{"formula": "Zn₃SeS₂", "sg": "Imm2, #44", "xc": "Stillinger-Weber (force field)", "mixing enthalpy with respect to F4̄3m ZnSe and F4̄3m ZnS [meV per atom]": 9.646}